{"formula": "Al8CoPtNi2", "sg": "C2/m", "xc": "WC", "remark": "doubtful: it includes the strain energy of another functional's geometry", "enthalpy of mixing ΔH_mix from the Cmmm end members Al4PtNi and Al4CoNi [meV atom⁻¹]": 24.06}